Simulation summary

| Crystal | Case | Theory | Remark | Change in the electron barrier on polarization switching (pointing away from the electrode minus toward it) [eV] |
|---|---|---|---|---|
| RuAl(110)/Pca2_1-Hf0.5Zr0.5O2(001)/RuAl(110) heterostructure under short-circuit boundary conditions | 8 cation planes thick, ordered alloy, CsCl-type RuAl strained to fit the film, abrupt single-domain model, polarization counted from cubic fluorite, with 1/2 N added for each outermost cation at its top interface, at the top electrode | LDA on r2SCAN+rVV10 geometries | the same calculation in r2SCAN+rVV10 missed its lab check; includes any change in the interface's bonding | 0.32 |
| a shorted capacitor of polar (Pca21) Hf0.5Zr0.5O2 (001) between W(110) electrodes | 8 cation planes thick, ordered alloy, bcc W strained to fit the film, abrupt single-domain model, polarization counted from cubic fluorite, with Hf in place of all the outermost cations at its top interface, at the bottom electrode | LDA on r2SCAN+rVV10 geometries | the same calculation in r2SCAN+rVV10 missed its lab check; includes any change in the interface's bonding | -0.47 |
| shorted thin-film capacitor of wurtzite-structured Zn0.67Mg0.33O(0001) with Al-terminated NiAl(001) as top and bottom electrodes | 8 cation layers, ordered alloy with the minority cation in zigzag chains, CsCl-structure NiAl electrodes strained to the film's in-plane lattice, single domain | PBEsol on r2SCAN+rVV10 geometries | the same calculation in r2SCAN+rVV10 missed its lab check; an interface reacted; sensitive to the k-mesh; carriers spilled into the film in r2SCAN+rVV10, so barriers and fields reflect a pinned band edge, not the interface; includes any change in the interface's bonding | -0.30 |
| TiN/o-HfO2/TiN stack in short circuit ((001)-oriented Pca2_1 film, Ti-terminated (111) electrodes) | 8 cation planes thick, rock-salt TiN strained to fit the film, abrupt single-domain model, polarization counted from cubic fluorite, with 1 O added for each outermost cation at its top interface, at the bottom electrode | spin-polarized r2SCAN+rVV10 on geometries relaxed without spin | the same calculation in r2SCAN+rVV10 missed its lab check; includes any change in the interface's bonding | -0.23 |